- α-molybdenum disilicide [I4/mmm], -2.4% uniaxial strain parallel to [001]: DFT (PBE) unit-cell parameter a 3.231 Å, lattice parameter c 7.685 Å, density 6.296 g/cm3, nearest-neighbor distance averaged over all atoms 2.551 Å, shortest Mo–neighbor distance in the first coordination shell 2.573 Å, longest center-to-vertex distance in the Mo coordination polyhedron 2.614 Å [measured: unstrained MoSi2 (C11b (MoSi2 type), I4/mmm): a = 3.208, c = 7.9 Å; unstrained MoSi2 (I4/mmm): density = 6.27 g/cm³]
- rhombohedral Cs4PbCl6 [R-3c], biaxial ε_∥ = -0.8%, (11-20) plane: DFT (PBE) unit-cell parameter a 13.41 Å, lattice parameter c 16.68 Å, density 3.622 g/cm3, nearest-neighbor distance averaged over all atoms 3.152 Å, shortest Pb–neighbor distance in the first coordination shell 2.919 Å, longest center-to-vertex distance in the Pb coordination polyhedron 2.925 Å [measured: unstrained Cs4PbCl6 (R-3c): a = 13.182, c = 16.641 Å]
- monoclinic Ga3PAs2 [Cm], +2.4% uniaxial strain parallel to [001]: DFT (PBE) unit-cell parameter a 14.78 Å, b lattice parameter 3.979 Å, lattice parameter c 9.774 Å, density 4.695 g/cm3, nearest-neighbor distance averaged over all atoms 2.438 Å, shortest Ga–neighbor distance in the first coordination shell 2.398 Å
- dolomite CaMgC2O6 [R-3]: DFT (PBEsol) unit-cell parameter a 4.818 Å, lattice parameter c 15.85 Å, density 2.882 g/cm3, nearest-neighbor distance averaged over all atoms 1.480 Å, shortest Ca–neighbor distance in the first coordination shell 2.369 Å, longest center-to-vertex distance in the Ca coordination polyhedron 2.369 Å [measured: a = 4.808, c = 16.01 Å (dolomite, 299 K, X-ray diffraction), density = 2.87 g/cm³ (dolomite)]
- tetragonal Sr4Co3ReO12 [P4/mmm]: PBE+U unit-cell parameter a 5.560 Å, lattice parameter c 7.955 Å
- tetragonal Na2MnGeS4 [I-42m], biaxial ε_∥ = -2.4%, (110) plane: DFT (PBEsol) unit-cell parameter a 7.109 Å, lattice parameter c 6.063 Å, density 3.274 g/cm3, nearest-neighbor distance averaged over all atoms 2.435 Å, shortest S–neighbor distance in the first coordination shell 2.232 Å, longest center-to-vertex distance in the S coordination polyhedron 2.406 Å
- cubic potassium hexabromoselenate: DFT (PBE) unit-cell parameter a 10.69 Å, density 3.462 g/cm3, nearest-neighbor distance averaged over all atoms 2.862 Å [measured: a = 10.36 Å (K2PtCl6 type)]
- tetragonal CaPbTi2O6 [P4/mmm]: DFT (PBEsol) unit-cell parameter a 3.881 Å, lattice parameter c 7.772 Å, density 6.227 g/cm3, nearest-neighbor distance averaged over all atoms 2.089 Å